{"compound": "gas-phase reaction SbMe2(vinyl) → SbMe2 + vinyl", "method": "PBE0-D3(BJ)", "length of the Sb-C bond to the dissociating ligand before dissociation [Å]": 2.135, "total Mayer-Wiberg bond order to the leaving ligand": 0.92, "relaxed bond force constant k_relaxed for the bond that dissociates [N/m]": 225, "net charge on the dissociating ligand in the undissociated reactant from Bader analysis [e]": -0.40, "non-ZPE-corrected dissociation energy to fragments in their unrelaxed geometries [kJ/mol]": 305}